Computed values

hexagonal diamond Si in P63/mmc, (11-20) surface, 7.7 Å film, hydrogen-capped
functional: GGA-PBE
ionization potential: 4.93 eV

In2Al2AsPSb2 in Pm, monoclinic
functional: r2SCAN meta-GGA
calculated band gap: 0.31 eV